Calculated properties

HSE06 gives the Si_Hf-Mg_Hf complex in HfO2 in Pca21, no. 29 (charge -1, spin 1/2, about C1 symmetry, nucleus: Hf with 7 O at 2.05 to 2.32 Å, 3.45 Å from the atom with the most spin) (remark: this charge is never the stable one; the electron may be partly the host's own) a net spin on the atom (in its Voronoi cell) of -0.001 electrons and a net d spin on the atom (in its PAW sphere) of -0.001 electrons.
PBEsol on HSE06 geometries gives the Mg_Ga-Fe_Ga complex in wurtzite GaN in P63mc, no. 186 (charge 0, spin 2, about Cs symmetry, nucleus: Fe with 4 N at 1.85 to 1.93 Å, part of the defect and with the most spin) a net spin on the atom (in its Voronoi cell) of 3.194 electrons.
r2SCAN on HSE06 geometries predicts that Ag_Si in zinc-blende CSi (3C polytype, charge -1, spin 1, about C3v symmetry, nucleus: Si with 4 C at 1.81 to 1.90 Å, 3.8 Å from the atom with the most spin, mean of 3 alike) has a net spin on the atom (in its Voronoi cell) of 0.007 electrons.
HSE06 predicts that the Mg_Al-Hf_Al complex in corundum (Al2O3) (charge -1, spin 1/2, about C3 symmetry, nucleus: Hf with 6 O at 2.05 to 2.14 Å, part of the defect and with the most spin) has a net spin on the atom (in its Voronoi cell) of 0.622 electrons, a net s spin on the atom (in its PAW sphere) of 0.006 electrons, a net p spin on the atom (in its PAW sphere) of 0.007 electrons and a net d spin on the atom (in its PAW sphere) of 0.556 electrons.
PBEsol on HSE06 geometries gives O on As's site next to Si on Ga's site in zinc-blende GaAs in F-43m (charge -1, spin 1/2, about Cs symmetry, nucleus: Ga with 4 As at 2.44 to 2.46 Å, 4.37 Å from the atom with the most spin, mean of 2 alike) (remark: this charge is never the stable one; not a gapped ground state in this method) a net spin on the atom (in its Voronoi cell) of 0.013 electrons.
HSE06 gives Rh on Ti's site in rutile TiO2 in P42/mnm (charge 0, spin 1/2, about C2h symmetry, nucleus: Ti with 6 O at 1.92 to 1.99 Å, 3.58 Å from the atom with the most spin, mean of 4 alike) a net spin on the atom (in its Voronoi cell) of 0.000 electrons.
DD-PBE0 on HSE06 geometries gives Ni_Zr in monoclinic O2Zr (charge -2, spin 1, about C1 symmetry, nucleus: Zr with 7 O at 1.97 to 2.33 Å, 3.8 Å from the atom with the most spin) a net spin on the atom (in its Voronoi cell) of 0.005 electrons.
r2SCAN on HSE06 geometries predicts that the V_Si-P_Si complex in HfO4Si in I41/amd, no. 141 (charge 0, spin 1/2, about C1 symmetry, nucleus: Si with 4 O at 1.62 to 1.63 Å, 2.9 Å from the atom with the most spin) has a net spin on the atom (in its Voronoi cell) of 0.000 electrons.
r2SCAN on HSE06 geometries gives W on Hf's site next to Y on Hf's site in HfZrO4 in Pc (polar orthorhombic phase, Hf and Zr in alternate (001) planes, charge 0, spin 1/2, about C1 symmetry, nucleus: W with 7 O at 1.89 to 2.25 Å, part of the defect and with the most spin) a net spin on the atom (in its Voronoi cell) of 0.724 electrons.
HSE06 gives Sn on P's site in zinc-blende GaP in F-43m (charge +1, spin 1, about C3v symmetry, nucleus: P with 4 Ga at 2.32 to 2.37 Å, 3.99 Å from the atom with the most spin, mean of 3 alike) (remark: the ground state is unsure) a net spin on the atom (in its Voronoi cell) of 0.023 electrons, a net p spin on the atom (in its PAW sphere) of 0.013 electrons and a net d spin on the atom (in its PAW sphere) of 0.001 electrons.
PBEsol on HSE06 geometries predicts that the V_O-Zr_La complex in hexagonal La2O3 in P-3m1, no. 164 (charge +2, spin 1/2, on the O site with 4 La at a mean 2.39 Å, about C3v symmetry, nucleus: Zr with 6 O at 2.14 to 2.18 Å, part of the defect, 4.04 Å from the atom with the most spin) has a net spin on the atom (in its Voronoi cell) of 0.066 electrons.
DD-PBE0 on HSE06 geometries predicts that the Sn_Si-S_Si complex in Si-I (charge +1, spin 1/2, about C3v symmetry, nucleus: Si with 4 Si at 2.36 Å, 5.85 Å from the atom with the most spin, mean of 3 alike) (remark: probably depends on the cell's size) has a net spin on the atom (in its Voronoi cell) of 0.005 electrons.
PBEsol on HSE06 geometries gives Co_Ge in diamond-cubic Ge (at the measured lattice, charge -2, spin 3/2, about Td symmetry, nucleus: Ge with 4 Ge at 2.44 to 2.46 Å, 10.11 Å from the atom with the most spin, mean of 12 alike) a net spin on the atom (in its Voronoi cell) of 0.009 electrons.